Formula  Symmetry  Functional  Remark  Net moment [μB per atom]
GdInO2  P3m1  r2SCAN meta-GGA  the magnetic order is undecided  0.00
CuBa$_4$O$_4$  R$\bar{3}$m  r2SCAN meta-GGA  the magnetic order is undecided  0.10
GeSi$_2$Te$_5$  P$\bar{1}$  r2SCAN+rVV10  -  0.00
SrGe$_2$VO$_6$  C2/c  r2SCAN+U  -  0.00
Pt2TiSiS6  Cmc21  r2SCAN+rVV10  -  0.00
Al$_3$CuO$_5$  P2$_1$/c  r2SCAN meta-GGA  -  0.00
V2AgAl  Pmma  r2SCAN meta-GGA  -  0.00
Nb$_3$TiBa$_4$O$_{12}$  Im$\bar{3}$m  r2SCAN meta-GGA  -  0.00
Fe$_6$C  C2/m  r2SCAN meta-GGA  -  2.14
HfGaN  Cmcm  r2SCAN meta-GGA  -  0.00
NiCa$_4$O$_5$  Pmmn  r2SCAN+U  the magnetic order is undecided  0.00
MgCaTe$_2$  I$\bar{4}$2d  HSE06 hybrid DFT  -  0.00
RhCrV$_4$  P4/nmm  r2SCAN meta-GGA  -  0.10
Re$_8$Ca$_4$SrBa$_3$O$_{24}$  Pm  HSE06 hybrid DFT  -  0.00
Mn$_3$GeTe  P4/nmm  r2SCAN+rVV10  -  0.00
Ni$_2$Ba$_2$O$_5$  Aea2  r2SCAN+U  -  0.00